Computed values

InGaZnO$_{4}$ (amorphous, low density, 5.53 g/cm³), O atom (bonded to 1 In and 2 Ga; 3.47 Å from the defect) at two interstitial H from a split H2 (charge 0; as one H on metal and a hydroxyl; the metals nearest to either H are Zn at 1.7 Å, Zn at 1.7 Å, Zn at 2.3 Å, Ga at 2.4 Å and Ga at 2.6 Å); HSE06 on r²SCAN geometries (remark: such values missed their lab check; a learned potential made the glass); ¹⁷O quadrupolar coupling constant C_Q 5.43 MHz